Simulation summary

SnGeSe3 [P21/c], sheet, 2L; rVV10; electron affinity (EA): 4.58 eV
Sc2CF2 [P-3m1], sheet, 4L; LDA; electron affinity (EA): 4.46 eV
lithium metazirconate (100) surface [Cmmm], 6.3 Å thick; HSE; electron affinity (EA): 1.99 eV
3R-ScAgO2 (11-20) surface, 9.6 Å thick; GGA-PBEsol; electron affinity (EA): 2.63 eV
MgZn2S3 [Cmc21], (100) surface, 17.4 Å film; r²SCAN; electron affinity (EA): 3.33 eV
WSTe, neutral vacant tellurium site in a sheet, 48-site supercell; HSE (remark: doubtful); electron affinity (EA): 4.72 eV
Na3Tl2Br5 [C2/m], (100) surface, 6.3 Å film; HSE03+SOC; electron affinity (EA): 3.08 eV
ZrTeHI, selenium on the tellurium site in a sheet, 1 out of 9; HSEsol (remark: doubtful); electron affinity (EA): 2.55 eV